Simulation summary

r2SCAN+rVV10 with HSE06 band edges gives YTaO4(010) covered by V(110) a Schottky barrier Φn of 1.33 eV.